First-principles data

compound & space group & system & theory & energy relative to the P4mm order with 50% unlike pairs [meV/atom] \\
\hline
Sn5Ge3O8 & P4mm & P4mm order with 17% unlike pairs & rev-vdW-DF2 & 2.106 \\